Calculated properties

| Compound | Space group | Case | Method | Vacuum work function [eV] | experiment |
|---|---|---|---|---|---|
| Cu3In | I4/mmm, No. 139 | (100) surface, 7.6 Å film | DFT (LDA) | 4.7 | - |
| MgSc3Ru2 | P4/mmm | (110) surface, 9.1 Å film | HISS | 3.8 | - |
| aluminum antimonide (AlSb) | Cm, No. 8 | (010) surface, 4.8 Å film | DFT (PBEsol) | 3.9 | AlSb (zincblende, F-43m): work function 4.86 eV |
| alpha′-Ag3In | Pm-3m | (111) surface, 7.2 Å film | optB86b-vdW | 4.6 | - |
| Ta2NiAl3 | P63/mmc | (10-10) surface, 4.4 Å film | DFT (PBEsol) | 4.3 | - |
| Ag2Te2Se | C2/m, No. 12 | (001) surface, 17.1 Å film | TASK | 5.4 | - |
| V4ZnC2S | P-6m2, No. 187 | (11-20) surface, 6.0 Å film | r2SCAN+D3(BJ)-ATM | 4.1 | - |
| La2PdZn | P21/m | (100) surface, 11.1 Å film | hybrid DFT (HSE06) | 2.7 | - |